formula	system	functional	remark	result
bare Si(100), with buckled dimers (p(2×2))	one impact of a neutral 25 eV Xe atom, incident along the normal, aimed at a point 0.1 Å from the highest Si atom, on a line that passes 0.10 Å from Si at the top and 1.82 Å from Si 1.4 Å below the top, slab at 0 K, depths below the host's highest atom, negative above it	r2SCAN molecular dynamics	one trajectory, not a mean	distance from the projectile to the nearest atom at 59.4 fs 2.35 angstrom; distance from the projectile to the nearest atom at 75.9 fs 2.96 angstrom; distance from the projectile to the nearest atom at 153.5 fs 2.73 angstrom; distance from the projectile to the nearest atom at 278.4 fs 2.73 angstrom; distance from the projectile to the nearest atom at 422.4 fs 3.40 angstrom; distance from the projectile to the nearest atom at 509.4 fs 4.03 angstrom
hydroxylated m-HfO$_{2}$($\bar{1}$11) (2.3 terminal + 2.3 bridging OH nm⁻²) after 4.6 nm⁻² OH → Cl exchanges	one impact of a neutral 25 eV Ar atom, incident along the normal, aimed at a point 0.1 Å from the highest Hf atom, on a line that passes 1.97 Å from Cl 1.2 Å above the top and 0.10 Å from Hf 0.3 Å below the top, slab at 0 K, depths below the host's highest atom, negative above it	r2SCAN molecular dynamics	one trajectory, not a mean	distance from the projectile to the nearest atom at 1.2 fs 3.70 angstrom; distance from the projectile to the nearest atom at 7.1 fs 3.17 angstrom; distance from the projectile to the nearest atom at 13 fs 2.70 angstrom; distance from the projectile to the nearest atom at 19 fs 2.34 angstrom; distance from the projectile to the nearest atom at 25.2 fs 2.09 angstrom; distance from the projectile to the nearest atom at 33.4 fs 1.61 angstrom
α-cristobalite SiO$_{2}$ (101), 4.9 OCH$_{3}$ nm⁻²	one impact of a neutral 25 eV Ar atom, incident along the normal, on a line that passes 2.00 Å from H 1.9 Å above the top and 1.51 Å from H 0.6 Å above the top, slab at 0 K, depths below the host's highest atom, negative above it	r2SCAN molecular dynamics	one trajectory, not a mean	distance from the projectile to the nearest atom at 1.2 fs 2.99 angstrom; distance from the projectile to the nearest atom at 7.1 fs 2.55 angstrom; distance from the projectile to the nearest atom at 13 fs 2.24 angstrom; distance from the projectile to the nearest atom at 19 fs 2.16 angstrom; distance from the projectile to the nearest atom at 25 fs 1.87 angstrom; distance from the projectile to the nearest atom at 31.1 fs 1.80 angstrom
(0001) face of β-Si$_{3}$N$_{4}$ carrying 6.0 NH$_{2}$ and 6.0 NH groups per nm², with 2.7 HCl per nm² added	one impact of a neutral 25 eV Ar atom, incident along the normal, on a line that passes 1.67 Å from Cl 1.9 Å above the top and 1.51 Å from H 0.5 Å above the top, slab at 0 K, depths below the host's highest atom, negative above it	r2SCAN molecular dynamics	one trajectory, not a mean	distance from the projectile to the nearest atom at 1.2 fs 3.69 angstrom; distance from the projectile to the nearest atom at 7.1 fs 3.14 angstrom; distance from the projectile to the nearest atom at 13 fs 2.62 angstrom; distance from the projectile to the nearest atom at 19 fs 2.21 angstrom; distance from the projectile to the nearest atom at 25.2 fs 2.07 angstrom; distance from the projectile to the nearest atom at 31.8 fs 2.31 angstrom
clean Al(100) surface	one impact of a neutral 25 eV Ar atom, incident along the normal, on a line that passes 1.06 Å from Al at the top and 1.96 Å from Al at the top, slab at 0 K, depths below the host's highest atom, negative above it	r2SCAN molecular dynamics	one trajectory, not a mean	distance from the projectile to the nearest atom at 1.2 fs 3.87 angstrom; distance from the projectile to the nearest atom at 7.1 fs 3.25 angstrom; distance from the projectile to the nearest atom at 13 fs 2.65 angstrom; distance from the projectile to the nearest atom at 19.1 fs 2.09 angstrom; distance from the projectile to the nearest atom at 25.8 fs 1.69 angstrom; distance from the projectile to the nearest atom at 27.3 fs 1.66 angstrom